Calculated properties

Compound	Symmetry	Case	Method	Remark	E_f [eV]
PdZn5	P-62m, No. 189	neutral vacant zinc site (VZn) (next to 2 Pd and 10 Zn), 36-atom cell, Pd-rich	r2SCAN	-	0.51
Y4Ag	I4/m, No. 87	neutral silver interstitial (Ag_i), 25-atom cell, Ag-rich	PET-OMAD-S (machine-learned potential)	-	0.53
Zr2TaGe2	P4/mbm, No. 127	neutral antisite germanium on the zirconium sublattice (GeZr), 40-atom cell, from the pure elements	r²SCAN+D3(BJ)	-	4.19
HfIrGe	Pnma, No. 62	neutral vacant iridium site (VIr), 24-atom cell, from the pure elements	PBEsol	-	2.02
Sc3As2Te	P63/mmc, No. 194	neutral vacant arsenic site (VAs), 48-atom cell, from the pure elements	LDA	doubtful: it includes the strain energy of another functional's geometry	4.33
GaBPSb	P3m1, No. 156	neutral gallium interstitial (Ga_i), 36-atom cell, from the pure elements	MACE-MPA-0 (machine-learned potential)	-	1.69
Ba2Pt3Ga	Pmm2	neutral Ba vacancy (next to 4 Ga and 8 Pt), 24-atom cell, from the pure elements	PET-OMat-S (machine-learned potential)	-	2.94
Y4ZnSe3	Pm-3m, No. 221	neutral selenium interstitial (Se_i), 32-atom cell, from the pure elements	PET-OMat-S (machine-learned potential)	-	0.37
RuAuZn2	P4/mmm	neutral Au vacancy, 32-atom cell, from the pure elements	r²SCAN+SOC	doubtful: it includes the strain energy of another functional's geometry	1.34
Pd5HgP	P4/mmm	neutral Hg vacancy, 28-atom cell, from the pure elements	MS0	doubtful: it includes the strain energy of another functional's geometry	2.43
ordered Ge0.5625Si0.4375	Pmm2, No. 25	neutral vacant germanium site (VGe) (site 6 of 9), 32-atom cell, Ge-rich	AM05	doubtful: it includes the strain energy of another functional's geometry	2.48
monostrontium ruthenate	R-3c, No. 167	neutral vacant ruthenium site (VRu), 30-atom cell, from the pure elements	BEEF-vdW	doubtful: it includes the strain energy of another functional's geometry	2.22
Co5Ge	Cmmm, No. 65	neutral vacant cobalt site (VCo) (site 1 of 3), 36-atom cell, Co-rich	PBEsol	-	0.87
Ag3SbSe3	R-3	neutral Se-on-Sb antisite, 28-atom cell, from the pure elements	mBEEF	doubtful: it includes the strain energy of another functional's geometry	2.00
Ga7PAs4Sb2	C2, No. 5	neutral vacant antimony site (VSb) (site 1 of 2), 28-atom cell, from the pure elements	PBEsol+D3	doubtful: it includes the strain energy of another functional's geometry	2.59
Cu2SnS2Se	Cm, No. 8	neutral vacant tin site (VSn), 36-atom cell, from the pure elements	MACE-MPA-0 (machine-learned potential)	-	1.85
Ga6Al2Se5S3	P3m1, No. 156	neutral vacant selenium site (VSe) (site 4 of 5), 48-atom cell, from the pure elements	r²SCAN+D3(BJ)	-	3.00
Nb3V2CN4	P3m1, No. 156	neutral vacant nitrogen site (Va_N) (site 2 of 4), 40-atom cell, from the pure elements	PET-MAD-S 1.6 (machine-learned potential)	-	3.59
Ca5Ge3	I4/mcm	neutral Ge interstitial, 32-atom cell, Ge-rich	optB88-vdW	doubtful: it includes the strain energy of another functional's geometry	0.61
Pb6S2SeTe3	C2, No. 5	neutral tellurium interstitial (Te_i), 36-atom cell, from the pure elements	HSE06	-	1.98
TiTaNbC3	P3m1, No. 156	neutral vacant tantalum site (VTa) (site 1 of 2), 48-atom cell, from the pure elements	PBEsol	-	6.10
Ru3Te8	R-3, No. 148	neutral vacant tellurium site (VTe) (4-fold site), 33-atom cell, Ru-rich	SevenNet-l3i5 (machine-learned potential)	-	1.68
RbH	Pm-3m	neutral H vacancy, 32-atom cell, Rb-rich	r2SCAN	-	0.68
MgZr2In	I4/mmm, No. 139	neutral hydrogen interstitial defect (H_i), 32-atom cell, from the pure elements	PBEsol	-	-0.74
IrGa2	P-62m, No. 189	neutral vacant gallium site (VGa) (13-fold site), 27-atom cell, Ga-rich	HSE06	doubtful: it includes the strain energy of another functional's geometry	1.31
In4Ga4SSe7	P1, No. 1	neutral vacant gallium site (VGa) (site 4 of 4), 32-atom cell, from the pure elements	HSE06+D3(BJ)	doubtful: it includes the strain energy of another functional's geometry	2.97
TiTaO4	P21/c, No. 14	neutral vacant oxygen site (VO) (next to 1 Ta and 2 Ti), 36-atom cell, from the pure elements	HSE06	doubtful: it includes the strain energy of another functional's geometry	7.79
BaAlGe	P-6m2	neutral Ba vacancy, 24-atom cell, from the pure elements	PBEsol	-	2.86
La4PdNi	P4/mcc	neutral La vacancy, 24-atom cell, from the pure elements	PET-OMat-S (machine-learned potential)	-	1.25
ordered Zr0.75Ti0.25N	Cmmm, No. 65	neutral nitrogen interstitial (N_i), 32-atom cell, from the pure elements	LDA	doubtful: it includes the strain energy of another functional's geometry	1.50
ZrPdSb	Pnma, No. 62	neutral antisite palladium on the zirconium sublattice (PdZr), 24-atom cell, from the pure elements	r2SCAN	-	1.24
H2Pb3O3I2	P-1, No. 2	neutral vacant iodine site (VI) (1-fold site), 40-atom cell, from the pure elements	MACE-MPA-0 (machine-learned potential)	-	1.89